We ran r2SCAN+rVV10 on AgPbPuSe3 (P21/m) and found that its nearest neighbours (Ag–Se) is 2.67 Å, its nearest neighbours (Pu–Se) is 2.89 Å and its nearest neighbours (Pb–Se) is 3.11 Å.
We ran r2SCAN on CuMg2Pt (P4/mmm) and found that its nearest neighbours (Mg–Cu) is 2.71 Å and its nearest neighbours (Mg–Pt) is 2.71 Å.
When AgGaO6Se2 (Pnma) is calculated with r2SCAN, the nearest neighbours (Se–O) is 1.69 Å, the nearest neighbours (Ga–O) is 1.93 Å and the nearest neighbours (Ag–O) is 2.56 Å.
When La3Si2Zn2 (Immm) is calculated with r2SCAN, the nearest neighbours (Zn–Zn) is 2.46 Å, the nearest neighbours (Zn–Si) is 2.50 Å and the nearest neighbours (La–Zn) is 3.19 Å.
We ran r2SCAN on CuLa2 (Cmcm) and found that its nearest neighbours (La–Cu) is 3.04 Å.
We ran r2SCAN on AlIn2Pd3Zr3 (Amm2) and found that its nearest neighbours (Pd–Al) is 2.52 Å, its nearest neighbours (Pd–In) is 2.72 Å and its nearest neighbours (Zr–Pd) is 2.79 Å.
When Li3Nb4O12Zn (P1) is calculated with r2SCAN, the nearest neighbours (Nb–O) is 1.88 Å, the nearest neighbours (Zn–O) is 1.98 Å and the nearest neighbours (Li–O) is 2.03 Å.
We ran r2SCAN on Fe3IrLa4Si4 (P-4m2) and found that its nearest neighbours (Fe–Si) is 2.39 Å, its nearest neighbours (Ir–Si) is 2.39 Å and its nearest neighbours (La–Fe) is 3.08 Å.
When La2Au3As3 (P63/mcm) is calculated with r2SCAN+rVV10, the nearest neighbours (Au–As) is 2.52 Å and the nearest neighbours (La–As) is 3.25 Å.
When AlRu6Zr5 (Immm) is calculated with r2SCAN, the nearest neighbours (Zr–Ru) is 2.70 Å and the nearest neighbours (Ru–Al) is 2.78 Å.
When Ba2CeZnS5 (Cmc21) is calculated with r2SCAN+rVV10, the nearest neighbours (Zn–S) is 2.26 Å, the nearest neighbours (Ce–S) is 2.63 Å and the nearest neighbours (Ba–S) is 3.06 Å.
We ran r2SCAN+U on I8NaNpSn2 (P2/m) and found that its nearest neighbours (Sn–I) is 3.07 Å, its nearest neighbours (Np–I) is 3.13 Å and its nearest neighbours (Na–I) is 3.18 Å.
We ran r2SCAN on Ga4NiPdSr2 (Amm2) and found that its nearest neighbours (Ni–Ga) is 2.42 Å, its nearest neighbours (Pd–Ga) is 2.59 Å, its nearest neighbours (Sr–Ni) is 3.01 Å and its nearest neighbours (Sr–Pd) is 3.04 Å.
We ran r2SCAN+U on Sr2ScUO6 (P21/c) and found that its nearest neighbours (Sc–O) is 2.12 Å, its nearest neighbours (U–O) is 2.15 Å and its nearest neighbours (Sr–O) is 2.52 Å.
When F11Mn6O (C2) is calculated with r2SCAN+U, the nearest neighbours (Mn–O) is 1.84 Å and the nearest neighbours (Mn–F) is 2.04 Å.
We ran r2SCAN on CNbPV (P-6m2) and found that its nearest neighbours (V–C) is 2.10 Å, its nearest neighbours (Nb–C) is 2.21 Å, its nearest neighbours (V–P) is 2.45 Å and its nearest neighbours (Nb–P) is 2.55 Å.